DFT results

compound & symmetry & case & method & ionisation energy [eV] \\
\hline
orthorhombic GeHgSe & Pmn2₁ & (110)-oriented surface, 16.6 Å thick layer & DFT-LDA & 4.74 \\
orthorhombic Pb₂S₃Sn & Immm & (100)-oriented surface, 4.1 Å thick layer & DFT-LDA & 4.85 \\
WTe2 & P-6m2 & sheet, 3 layers & GAM & 4.43 \\
rhombohedral CaGeO₃ & R3̄ & (112̄0)-oriented surface, 10.3 Å thick layer & DFT (PBEsol) & 6.28 \\
tetragonal AsCaK & P4/nmm & (100)-oriented surface, 7.6 Å thick layer & r²SCAN+D3(BJ) & 3.58 \\
rhombohedral ordered Cd₀.₄Zn₀.₆Se & R3m & (112̄0)-oriented surface, 4.1 Å thick layer & HSE06 hybrid DFT & 6.41 \\
CaCoF4 & I41/a & (101) surface, 9.4 Å film & r²SCAN+rVV10 & 4.42 \\
rhombohedral CdHgTe₅Zn₃ & R3m & (112̄0)-oriented surface, 8.8 Å thick layer & BEEF-vdW & 5.41 \\